Simulation summary

Within r²SCAN+rVV10, amorphous SiO2 with free OH (rearranged, 2.8 HCl adsorbed per nm²) (in-plane supercell area: 1.45 nm2) (remark: a rebuilt layer, which a real surface needn't reach; one patch of a glass that a learned potential made) is found to have a mean Cl-Si bond length (added Cl bonded to 1 Si) of 2.026 Å.